1. HfGa26As27 [F-43m]: r2SCAN meta-GGA calculated bandgap 0.00 eV
2. KScSe2 [R-3m, no. 166]: HSE06 hybrid DFT calculated bandgap 2.29 eV
3. LN-type zinc tin trioxide: HSE06 hybrid DFT calculated bandgap 3.21 eV [measured: band gap 3.4 eV]
4. Ga2SbP [I-42d, no. 122]: evGW0 calculated bandgap 1.68 eV
5. Ca16Ge15SbO48 [P-1]: r2SCANh calculated bandgap 0.00 eV
6. CrZr24W7N48 [Cm, no. 8]: G0W0 with spin-orbit coupling calculated bandgap 2.50 eV
7. Ag2MgGeSe4 [I-4, no. 82]: HSE06 hybrid DFT calculated bandgap 1.56 eV
8. barium metavanadate [Pnma, no. 62]: HSE06 hybrid DFT calculated bandgap 4.39 eV